DFT results

crystal	space group	case	method	result
Co1.5Rh0.5MnGe	Fm-3m	random alloy	r2SCAN	mean sizes of spin moments in atomic spheres (Co) 1.18 μB; mean sizes of spin moments in atomic spheres (Rh) 0.23 μB; mean sizes of spin moments in atomic spheres (Mn) 3.34 μB
Mo<sub>x</sub>Sn<sub>1−x</sub>O<sub>2</sub> (x = 0.5)	P4<sub>2</sub>/mnm	random mixed crystal	r2SCAN+U	mean sizes of spin moments in atomic spheres (Mo) 1.16 μB
Co<sub>2</sub>Fe<sub>0.75</sub>Hf<sub>0.25</sub>Al	Fm-3m	random mixed crystal	r2SCAN	mean sizes of spin moments in atomic spheres (Co) 1.17 μB; mean sizes of spin moments in atomic spheres (Fe) 2.96 μB; mean sizes of spin moments in atomic spheres (Hf) 0.21 μB; mean sizes of spin moments in atomic spheres (Al) 0.07 μB
Cr<sub>1−x</sub>Mo<sub>x</sub> (x = 0.25)	Im-3m	random mixed crystal	r2SCAN	mean sizes of spin moments in atomic spheres (Cr) 2.36 μB; mean sizes of spin moments in atomic spheres (Mo) 0.88 μB